Calculated properties

Formula  Space group  System  Theory  Remark  Result
Ga-Zn-O in the amorphous phase (Ga:Zn at. ratio 1:5)  -  O atom (bonded to 3 Zn; to 4 Zn without the defect; 2.97 Å from the defect) at an O vacancy holding one H (charge +1; as H on metal; the missing O was bonded to 5 Zn; nearest metals Zn at 1.9 Å, Zn at 2.3 Å, Zn at 2.3 Å, Zn at 2.4 Å and Zn at 2.7 Å)  DFT-r2SCAN  such values missed their lab check; a learned potential made the glass; the sign means little, as η is near 1  C_Q(¹⁷O) 4.04 MHz; asymmetry parameter of the nuclear quadrupole interaction 0.98
gas-phase oxidative addition TaHCp2 + Si2H6 → TaH(SiH3)2Cp2  -  -  ωB97M-V//ωB97X-D3(BJ)  spin-contaminated  quantum tunnelling correction factor at 100 °C from the Eckart model for the singlet pathway's highest transition state 1; quantum tunnelling correction factor at 200 °C from the Eckart model for the singlet pathway's highest transition state 1; quantum tunnelling correction factor at 300 °C from the Eckart model for the singlet pathway's highest transition state 1; quantum tunnelling correction factor at 400 °C from the Eckart model for the singlet pathway's highest transition state 1
bare Ag(111)  -  etch step CCl4(g) → CCl3 (on 1 Ag) + Cl (on 3 Ag) (CCl4 breaking its C-Cl bond), 1.15 nm² cell  r2SCAN+rVV10  -  Cl-C separation at the saddle point (bond broken in the reaction) 2.07 Å; lower bound on the imaginary-mode wavenumber of the transition state 189 cm-1
reaction Al(N(CH3)2)3* → Al(N(CH3)2)2* + N(CH3)2* on Al-terminated θ-CuAl2(001) precovered with 6.6 I per nm²  -  1.83 nm² cell  optB88-vdW//rev-vdW-DF2  the same calculation in rev-vdW-DF2 missed its lab check on clean surfaces' barriers; the surface itself rearranges; only an estimate, as no saddle converged; further bonds break past the saddle  forward activation barrier from the adsorbed reactant 4.04 eV; transition-state level on the energy profile, with the gas-phase reactant as zero 3.06 eV
hydroxylated monoclinic ZrO2(-111), with 4.5 bridging OH per nm²  -  N atom (bonded to 2 C and Ti, and to Zr of the surface; N-C 1.47 Å, N-Ti 2.05 Å, N-surface Zr 2.38 Å) of intact adsorbed Ti(NMe2)4, coverage 0.75 per nm²  HSE06 ΔSCF on r2SCAN+rVV10 geometries  not checked against measurements; a bond of the surface opens  ΔEB(N 1s) relative to N bound to 2 C and Ti in TDMAT vapor -0.27 eV
3C-SiC  F-43m  Si on C's site, 3C polytype, charge +1, spin 1/2, about Cs symmetry, nucleus: Si with 4 Si at 2.16 to 2.24 Å, part of the defect and with the most spin  r2SCAN on HSE06 geometries  the isotropic part lacks core polarization  isotropic ²⁹Si hyperfine parameter A_iso -24.2 MHz; anisotropic HF interaction constant b for ²⁹Si (defined by A∥ = a + 2b) -36.8 MHz
wurtzite GaN  P63mc  Li on Ga's site next to Zn on Ga's site, net spin 2 μB at charge -1 and 1 μB at charge -2  DFT-HSE06  the pair isn't bound at some charges; from an extrapolated curve; such barriers missed their lab check, and real ones can be far lower  classical electron-capture energy barrier from the crossing of the configuration-coordinate curves, initial charge -1 0.62 eV; electron capture barrier from Marcus theory (initial charge state -1) 0.89 eV; classical hole capture barrier at charge -2 from the configuration coordinate diagram 0.14 eV; nonradiative hole capture barrier in the Marcus approximation, charge state -2 before capture 0.05 eV
rock-salt MgO  -  titanium atom occupying a magnesium lattice site neighboring the magnesium vacancy, charge +2, spin 1, about C2v symmetry  r2SCAN on HSE06 geometries  HSE06, which gave the structure, may spread the hole too far  summed spin population Σρ(Mg) -0.04 electrons; summed spin population Σρ(O) 2.05 electrons; summed spin population Σρ(Ti) 0.00 electrons
indium gallium zinc oxide (InGaZnO4)  No. 10  hafnium atom occupying an indium lattice site neighboring the gallium vacancy, with its cations ordered, on the In site with 6 O neighbours at a mean 2.19 Å, net spin 1 μB at charge +1 and 2 μB at charge 0, in a metastable form at charge +1  HISS  may be a broken-symmetry spin state; one charge is never the lowest (negative U); the carrier changes its orbital on the way; such barriers missed their lab check, and real ones can be far lower  nonradiative hole capture barrier in the Marcus approximation, charge state 0 before capture 0.02 eV
the reaction SiH3CH3* → SiH2CH3* + H* on Si-terminated tetragonal WSi2(112) precovered with 6.4 Br per nm²  -  1.24 nm² cell  harmonic transition-state theory on optB88-vdW//rev-vdW-DF2  the same calculation in rev-vdW-DF2 missed its lab check on clean surfaces' barriers; the layer has a lower arrangement that the search missed; the surface itself rearranges  common logarithm of the reaction probability per surface collision from the gas phase at 300 °C, layer blocking not included -10.8
Si2CN4  No. 41  bromine atom occupying a nitrogen lattice site, on the 8b site with 1 C neighbours at a mean 1.21 Å, with the pure elements as reservoirs  rev-vdW-DF2 with HSE06 band edges  not converged with the cell's size; not checked against measurements  E_form (EF at midgap) 2.05 eV; defect charge state q (EF at midgap) 0.00 e
Mn on the Si site at the Σ11 (113)[1-10] symmetric tilt grain boundary in fluorite NiSi2  -  one solute atom per 0.72 nm²  RPBE  not checked against measurements; the cut leaves faces that lie above the crystal's plain ones  Rice-Wang change in cleavage work per impurity atom (negative when embrittling), impurity left in place on cleavage 1.39 eV
V2AlC  P63/mmc  Mg migration by the interstitial mechanism  optB86b-vdW on r2SCAN geometries  not checked against measurements; a structure wasn't relaxed in its final electronic state  Em in the (001) plane 0.38 eV; upper bound on the migration barrier for three-dimensional diffusion 6.91 eV; transition-state solution energy of Mg, highest saddle, vs. elemental bulk Mg 4.81 eV; energy cost of the true interstitial over the most stable form, where it replaces a host atom on its site 0.19 eV; activation energy for migration as a true interstitial, with no stop on a host atom's site 0.20 eV
the aqueous cleavage of the Si-O bond of Si(CH2Cl)(CH3)2-OSiH3 (a cluster model of a silylated oxide or low-k film) by water (helped by H3PO4)  -  3 further explicit waters, etchant at 1 mol/L, direct path with no adduct  ωB97M-V/SMD//B3LYP-D4  this method missed its lab check  overall free-energy barrier ΔG‡ (25 °C, largest climb from the reactants or any earlier minimum) 103.6 kJ mol⁻¹; per-bond log10 TST rate (rate in s⁻¹) for 1 M etchant at T = 25 °C -5.4; log10 of the dilute-limit bimolecular TST rate constant per bond in M⁻¹ s⁻¹ at 25 °C -5.4
In substituting for P near the interface between Al2O3 and In-terminated InP(001)  -  4.7 Å into the InP from interface 2, the lower cation-terminated (001) face of InP against Al2O3, at a site bonded to 4 In  TASK  one site in one model; includes a wider rearrangement of the stack; not converged with the cell's size; the same calculation in HSE06 missed its lab check  effective correlation energy U for defect charge q = +3 0.17 eV; effective correlation energy U for defect charge q = +2 0.03 eV
clean GaP(001)-2×4 with mixed dimers  -  neutral As atom on P's site, 2.36 nm² cell  RPBE//r2SCAN+rVV10  r2SCAN+rVV10 missed its lab check  surface segregation energy from layer 7 to the outermost layer, negative if favored -0.38 eV; segregation energy from the seventh atomic layer to the third atomic layer (negative if favourable) -0.15 eV; segregation energy L7 → L5 (negative = favourable) -0.05 eV
diamond cubic Si  No. 227  fluorine interstitial neighboring an oxygen interstitial, net spin 1 μB at charge 0 and 0 μB at charge -1, in a metastable form at charge -1  DFT-r2SCAN  one charge is never the lowest (negative U); one charge would lose its carrier to a band  mass-weighted structural difference ΔQ = (Σ mi ΔR_i²)^½ between charge states 0 and -1 1.39 amu^½ Å; maximum atomic displacement between charge states 0 and -1 0.24 Å
Si3H8* → SiH3SiHSiH3* + H* on Si-terminated NbSi2(10-12) with 13.7 Si/nm² preadsorbed  -  1.53 nm² cell  optB88-vdW//rev-vdW-DF2  the same calculation in rev-vdW-DF2 missed its lab check on clean surfaces' barriers; the layer has a lower arrangement that the search missed  forward activation barrier from the adsorbed reactant 0.67 eV; transition-state energy relative to the separately adsorbed products 1.69 eV; transition-state level on the energy profile, with the gas-phase reactant as zero -0.04 eV
aminated m-HfO2(001) surface with bridging NH2 and bridging OH coverages of 3.8 and 3.8 nm⁻², respectively  -  O atom (in CO2; bonded to C, and to Hf of the surface) of reacted CO2 (turned into CH2NO2 (with NH2 from the slab, on Hf)), coverage 0.95 per nm²  r2SCAN ΔSCF on r2SCAN+rVV10 geometries  not checked against measurements; the surface is metastable, as it has a lower form; other products may be lower  O 1s BE shift (reference: O attached to C in CO2 vapor) -5.00 eV; initial-state contribution to the O 1s core-level shift relative to O bonded to C in gas-phase CO2 -2.51 eV; final-state contribution to the O 1s core-level shift relative to O bonded to C in gas-phase CO2 -2.49 eV
(0001)-oriented β-Si3N4 covered by NH2 and NH species at respective areal densities of 6.0 and 6.0 per nm²  -  etch step (*N)2(*NH)GeF + HF(g) + H2O(g) → (*N)2GeF2···*NH2 + H2O(g) (HF adding across the Ge-N back bond (to *NH), with H2O as the proton's relay; Ge in place of the reacting Si atom), 1.50 nm² cell  transition-state theory on RPBE//r2SCAN+rVV10  r2SCAN+rVV10 missed its lab check on barriers; a proton is already shared or passed in the adsorbed state  log10 of the forward rate constant (s⁻¹) at 25 °C, starting from the adsorbed reactant -10.1; log10 of the forward rate constant (s⁻¹) at 250 °C, starting from the adsorbed reactant -0.7; log10 of the forward rate constant (s⁻¹) at 600 °C, starting from the adsorbed reactant 4.3
rhombohedral LaAlO3  No. 167  boron atom occupying a lanthanum lattice site  DFT-r2SCAN  a lower state may be missing  unpaired electron count at charge +1 1; unpaired electron count at charge 0 0.0
AlN(10-10) fully covered with Al–NH2 and N–H groups (one adsorbate per top-layer Al or N)  -  band of the antisymmetric Al-N stretch of NH bonded to three Al (2 modes per cell) at the reacting site after the step N-H* + N-Hf(NH2)3* → (N)2Hf(NH2)2* + NH3 (earlier: HfCl4 binds at N-H and loses Cl as HCl, then NH3 replaces the grafted group's Cl with NH2, releasing HCl (three times)), 0.9 nm² cell  rev-vdW-DF2  the product may have lower forms  mean length of the bonds involved in the stretch 1.889 Å
amorphous SiO2 with 4.1 OH per nm²  -  etch step (*O)2SiF2 + HF(g) → (*O)SiF3 + *OH (HF breaking the Si-O back bond, with a neighbouring group of the surface as the proton's relay), at a site where one Si atom starts bonded to F at 1.58, F at 1.58, O at 1.59, O at 1.61 Å, 1.45 nm² cell  r2SCAN+rVV10  not checked against measurements; one patch of a glass that a learned potential made; one site of one small amorphous model; the surface is metastable, as it has a lower form  reaction energy from the separated reactants to the product -0.40 eV; ΔE (separated reactants → product, best site) -0.55 eV
H interstitial in amorphous In-Ga-Zn-O (In:Ga:Zn = 5:1:6)  -  162-atom sample no. 7, Fermi level at the conduction band minimum, against ½H2  HISS  a learned potential made the glass; not checked against measurements  defect formation energy at the lowest-energy site, q = +1 -1.17 eV
intermetallic Al3Zr  No. 139  unsupported 3.66-nm-thick nanosheet with (001) faces, made, D023 structure, 25 atomic layers, both faces Al-terminated and cut 2.14 Å above the next Al/Zr layer, 300 K, current along [110]  RPBE on rescaled r2SCAN geometries  not checked against measurements  ballistic conductance per unit width 21.1 G₀/nm; ballistic Landauer conductance per cross-sectional area G/A 0.441 ×10¹⁵ S/m²; Sharvin conductance per unit area relative to the bulk value 1.04; conductivity relative to bulk at the same constant relaxation time 0.962
aqueous [Au(SO4)(OH)]²⁻  -  linear, singlet, ligand bound by 1 sulfuryl O; ligand, in any protonation state: sulfate  B3LYP-D4/C-PCM with 12 explicit outer waters  -  mean r(Au–O) to the ligand's sulfuryl O 2.062 Å; mean Au–O(hydroxo) distance 2.017 Å; no. of H-bonds donated to outer H₂O 0.00; no. of H-bonds accepted from outer H₂O 8
vapor-phase conversion of VCl4 to V((CH3)3CNH)Cl3 by protonolysis with (CH3)3CNH2 (byproduct HCl)  -  -  ωB97M-V//ωB97X-D3(BJ)  this method missed its lab check on activation energies  enthalpy of activation at 298 K (doublet pathway, from separated reactants) 36.2 kJ mol⁻¹
inward Cl diffusion at the tetragonal MoSi2(110) surface with Mo/Si termination  -  1.9 Cl atoms/nm², from its most stable site on the surface to that 2.15 to 4.3 Å deep  BEEF-vdW on rescaled rev-vdW-DF2 geometries  not checked against measurements; a lower route may have been missed; the saddle leads to a state with a displaced host atom  overall barrier height excluding zero-point energy 9.95 eV
Cl substituting for Ni at the coincidence interface of Si-terminated NiSi2(111) with Si-terminated 3C-SiC(111)  -  substituting for Ni 0.6 Å from the interface plane, one solute atom per 1.13 nm², matched at 9:13 surface cells, rotated by 13.9°, SiC strained by 2.9% and 2.9%  DFT-r2SCAN  not checked against measurements; an idealized interface, with no sites tried inside the SiC; the solute relaxes over 1 Å off that site  segregation energy E_seg (zero: solute substituting in bulk NiSi2, negative: bound) -2.71 eV
interstitial metal atom, Cr, in a-SiN:H with hydrogen concentration of 20 at.%  -  charge +1, Fermi level at mid-gap, mean over cells' lowest sites  DD-PBE0 on r2SCAN geometries  not checked against measurements; the glass is a bond-switching model; the guest binds to a flaw of the glass in some cells  dissolution energy with respect to a free Cr atom -1.76 eV
gaseous Ru(NMe2)2  -  name: bis(dimethylamido)ruthenium  binary-encounter-Bethe (BEB) theory on G0W0 levels//ωB97X-D3(BJ)  not checked against measurements  Maxwell-averaged electron ionisation rate coefficient ⟨σv⟩ at Te = 2 eV 2.1e-15 m³/s; Maxwell-averaged electron ionisation rate coefficient ⟨σv⟩ at Te = 3 eV 1.1e-14 m³/s; Maxwell-averaged electron ionisation rate coefficient ⟨σv⟩ at Te = 5 eV 5.1e-14 m³/s; Maxwell-averaged electron ionisation rate coefficient ⟨σv⟩ at Te = 10 eV 2.1e-13 m³/s
GaN capped with Si3N4 on its polar surfaces  -  N atom (bonded to 4 Si at 1.85 to 2.07 Å; 3.2 Å from the defect's centre; 5.5 Å into the amorphous Si3N4 from the interface at the N face (000-1) of GaN) at an N vacancy (charge +3; 3.7 Å into the amorphous Si3N4 from the interface at the Ga face (0001) of GaN) in a stack  r2SCAN ΔSCF on HSE06 geometries  atoms' shifts narrowly missed their lab check; one small model of the interface; includes a wider rearrangement of the stack; a bond of the stack has broken; a lower structure may be missing; includes this model's interface dipole  N 1s core-level shift relative to the mean binding energy inside defect-free GaN 2.33 eV